ordered In0.375Ga0.625As [R3m], R3m configuration, 12% heteroatomic pairs by PET-OMAD-S (machine-learned potential) => E_rel (reference: R3m ordering, 38% unlike pairs) -0.212 meV/atom
Ga5Al3As8 [R3m], R3m order with 25% unlike pairs by MS0 (remark: doubtful: it includes the strain energy of another functional's geometry) => E_rel (reference: R3m ordering, 38% unlike pairs) -0.090 meV/atom